Ag6 Al4 Y1 [P-6m2, No. 187], neutral interstitial Ag, 33-atom supercell, elemental reference states by r2SCAN -> defect formation energy 1.63 eV
Ca2 O4 Ti1 [Fddd, No. 70], neutral interstitial Ca, 28-atom supercell, elemental reference states by PBEsol -> defect formation energy 2.91 eV
Rh2 Sn1 Y1 [P63/mmc, No. 194], neutral Rh on the Y site, 32-atom supercell, elemental reference states by PET-OMAD-S (machine-learned potential) -> defect formation energy 3.01 eV
MgPt6Pd [Fm-3m], neutral Pd vacancy, 32-atom cell, from the pure elements by r2SCAN (remark: doubtful) -> defect formation energy 1.44 eV
Ge1 Ir1 Mn1 Ti1 [F-43m, No. 216], neutral vacancy on the Ir sublattice, 32-atom supercell, elemental reference states by r2SCAN (remark: doubtful) -> defect formation energy 1.32 eV
Al1 Ga3 P2 Sb2 [C2, No. 5], neutral vacancy on the Al sublattice, 32-atom supercell, elemental reference states by MS0 (remark: doubtful: it includes the strain energy of another functional's geometry) -> defect formation energy 3.53 eV
HfPd2Ag [P4/mmm], neutral H interstitial, 32-atom cell, from the pure elements by PET-OMat-S (machine-learned potential) -> defect formation energy 0.29 eV
Ag2GaAl6 [C2/m], neutral C interstitial, 27-atom cell, from the pure elements by PBEsol -> defect formation energy 1.33 eV